Within r²SCAN+rVV10, monoclinic Sc2HfSe5 [C2/m, #12] is found to have a magnetic moment of 0.00 μB per atom.

Within DFT-HSE06, monoclinic Eu4WO7 [P21, #4] is found to have a calculated least direct gap of 0.94 eV, a density of 8.09 g/cm³ and an energy above competing phases of 46 meV/atom.

AgBeAlTe3 [Cc] (no spin) was studied in r²SCAN+rVV10, where its calculated band gap equals 2.01 eV.

Within DFT-r2SCAN, monoclinic CaYMgNbO6 [P21, #4] is found to have a density of 4.82 g/cm³, an energy above competing phases of 1 meV/atom and a cohesive energy of 6.48 eV/atom.

monoclinic Mg2TaN3 [C2/c, #15] was studied in DFT-r2SCAN, where its density equals 7.29 g/cm³, its energy above competing phases equals 13 meV/atom and its cohesive energy equals 5.60 eV/atom.

Within DFT-r2SCAN, orthorhombic PdO2 [Pnnm, #58] is found to have a density of 7.33 g/cm³, an energy above competing phases of -19 meV/atom and a cohesive energy of 3.71 eV/atom. In experiments on PdO2 (rutile, P42/mnm), the density is 7.44 g/cm³ (powder, pycnometric).

trigonal MgBe2P2 [P-3m1, #164] was studied in r²SCAN+rVV10, where its formation energy equals -0.58 eV per atom.

NaCa3ZnAsSe3 [P4/nmm] was studied in r²SCAN+rVV10, where its formation energy equals -1.72 eV per atom.

Within DFT-r2SCAN, YInS2 [R-3m] is found to have a binding energy of a hydrogen-like acceptor of 4.1 meV, an orbital radius of a hydrogen-like acceptor of 43.4 Å, a binding energy of a hydrogen-like donor of 15.82 meV, an orbital radius of a hydrogen-like donor of 11.3 Å and a static permittivity that screens a point charge of 40.8.

rhombohedral Eu4Te3 [R-3m, #166] was studied in r²SCAN+rVV10 (remark: the magnetic order is undecided), where its magnetic moment equals 4.29 μB per atom.

triclinic KCa2Ta3O10 [P-1, #2] was studied in DFT-r2SCAN, where its density equals 6.13 g/cm³, its energy above competing phases equals 22 meV/atom and its cohesive energy equals 6.76 eV/atom.

Within HSEsol, orthorhombic Ga2S3 [Cmc21, #36] is found to have a calculated band gap of 3.35 eV. Experiment gives Ga2S3 (Cc) a band gap of 2.8 eV.

Within r²SCAN+rVV10, a (111)-oriented surface of tetragonal Cu2PtGa [P4/mmm, #123] is found to have a work function of 4.98 eV.

Within PBE0, trigonal OsC3O3ClF [P31, #144] is found to have a formation energy of -1.02 eV per atom.

tetragonal CsLiCN2 [P4/nmm, #129] was studied in r²SCAN+rVV10, where its density equals 3.39 g/cm³ and its cohesive energy equals 4.60 eV/atom.

Within DFT-HSE06, triclinic MgNbO3 [P-1, #2] is found to have a calculated band gap of 1.70 eV.